Calculated properties

## tetragonal dititanium nitride in P4<sub>2</sub>/mnm, No. 136, substitutional Sn impurity at the N site
DFT-r2SCAN results
local magnetic moment on Sn: 0.0 μ_B
Ω<sub>rel</sub>: 29.0 Å^3
shortest Sn-Ti interatomic distance: 2.40 Å

## cubic cobalt disilicide in Fm-3m, No. 225, Sn<sub>i</sub> diffusion
DFT-r2SCAN results
μ(Sn) at the transition state: 0.0 μ_B
saddle-point relaxation volume: 26.7 Å^3
d<sub>min</sub>(Sn-Co) at the TS: 2.41 Å
d<sub>min</sub>(Sn-Si) at the TS: 2.73 Å